Simulation summary

| crystal | theory | log10 of the forward rate constant in s⁻¹ (200 °C) | log10 of the forward rate constant in s⁻¹ (300 °C) | log10 of the forward rate constant in s⁻¹ (400 °C) | log10 of the backward rate constant in s⁻¹ (300 °C, per site at unit coverages) |
|---|---|---|---|---|---|
| elementary step CH2C(CH2)NC* → CH2CCH2* + CN* on NiSi(111) with mixed Ni/Si termination | harmonic transition-state theory on RPBE//rev-vdW-DF2 | 7.2 | 8.4 | 9.2 | 0.1 |